Simulation summary

underdense amorphous InGaZnO4 of density 5.53 g/cm³, O atom (neighbours Ga at 1.85 Å (which has 4 O), Zn at 1.90 Å (5 O), Zn at 1.92 Å (3 O); 2.61 Å from the defect) at an O vacancy holding two H (charge +1; as two H on metals; the missing O was bonded to 1 Ga and 2 Zn; nearest metals Zn at 1.8 Å, Ga at 2.2 Å, Zn at 2.5 Å, Zn at 3.3 Å and Ga at 3.7 Å)
functional: LAK on r2SCAN geometries
remark: a learned potential made the glass; the structure isn't a minimum in HSE06; this form is never the stable one in HSE06
net s spin on the atom (in its PAW sphere): 0.003 electrons
net p spin on the atom (in its PAW sphere): 0.126 electrons

amorphous SiO2 with 4.1 OH/nm², band of the Si-O stretch of OH bonded to Si (mixed with the motion of the slab's own bonds; bend of OH bonded to Si; one mode per cell) at the reacting site after the step O-H* + Si2Cl6 → O-Si(SiCl3)Cl2* + HCl (SiCl3 = trichlorosilyl), supercell cross-section 1.5 nm²
functional: PBEsol
remark: not checked against measurements; one small patch, and a learned potential made the glass; the product may have lower forms; less sure, as it couples to atoms that were held
infrared intensity (per cell, field normal to the surface): 0.3 km/mol